crystal, symmetry, method, result
NiCo3GeSi3, No. 146, PET-OMat-S (machine-learned potential), bulk modulus B0 190 GPa
potassium hexachloromolybdate(IV), No. 225, WC, magnetic moment per atom 0.22 μB/atom